DFT results

Cd4Hg2SeS5 (P3m1); Stillinger-Weber (force field); mean atomic volume: 25.4 Å³ per atom
FeNiB2 (Pmn2_1), (010) surface, 10.2 Å film; DFT-PBEsol (remark: doubtful); vacuum work function: 4.52 eV
ordered AlP0.5As0.5 (R3m), neutral H_{i}, 28-atom cell, from the pure elements; DFT-PBE (remark: doubtful: it includes the strain energy of another functional's geometry); defect formation energy: 2.00 eV
CoCu (P-6m2); SevenNet-0 (machine-learned potential); G_VRH: 48.10 GPa; Young's modulus E in the Hill approximation: 129.8 GPa; C11: 226.9 GPa; C12: 132.0 GPa; C13: 85.80 GPa; C33: 231.2 GPa